DFT results

With HSE, we obtain for a H interstitial paired with C incorporated on the B sublattice in BN (F-43m, No. 216) (charge -1, spin 1/2, about Cs symmetry, nucleus: B with 4 N at 1.49 to 1.59 Å, 2.38 Å from the atom with the most spin) (remark: this charge is never the stable one; in a test radical the isotropic part was over 25% off the all-electron value) a smallest-magnitude ¹¹B A-tensor principal component of 2.76 MHz, an intermediate-magnitude principal value of the ¹¹B hyperfine tensor of 4.21 MHz, a largest-magnitude principal value of the ¹¹B hyperfine tensor of 9.20 MHz and a core polarisation term of the ¹¹B isotropic HFCC of 1.15 MHz.